First-principles data

CCSD(T)//ωB97X-D3(BJ) gives the gas-phase dissociative ionization e⁻ + SiMe(SH) → SiMe⁺ + SH + 2 e⁻ (remark: not checked against measurements) a 0 K thermochemical limit for the reaction of 10.78 eV.